Computed values

## Cu₄MgY (space group F4̄3m), element: Cu
r2SCAN meta-GGA results
average screening-induced shift of the copper 2p3/2 level: -0.06 eV